Compound & Case & Functional & Remark & ⁶⁷Zn C_Q [MHz] \\
\hline
low-density a-InGaZnO4 model with ρ = 5.53 g·cm⁻³ & Zn atom (bonded to 4 O; 2.90 Å from the defect) at an O vacancy (charge +2; the missing O was bonded to 1 In and 2 Ga; nearest metals In at 2.3 Å, Ga at 2.5 Å, Zn at 2.9 Å, Ga at 3.1 Å and Ga at 3.5 Å) & LAK on r²SCAN geometries & such values missed their lab check; a learned potential made the glass & -11.0 \\